{"compound": "hydroxylated monoclinic ZrO2(-111), with 4.5 bridging OH per nm²", "system": "surface Zr atom (bonded to 6 O, and to N of the adsorbate; 1.1 Å below the adsorbate-free surface's top heavy atom) beside the adsorbed product of the step O-H* + Ta(NtBu)(NEt2)3 → O-Ta(NtBu)(NEt2)2* + HNEt2, coverage 0.75 per nm²", "method": "r2SCAN on r2SCAN+rVV10 geometries", "remark": "the product may have lower forms", "Bader effective charge of zirconium in the ground state [e]": 2.65, "net Bader charge of the core-ionized zirconium atom, core-hole charge included [e]": 2.65}